MS-B86bl predicts that tetragonal YHfCu2 (space group P4/mmm, no. 123) has a ΔEf of -0.17 eV/atom.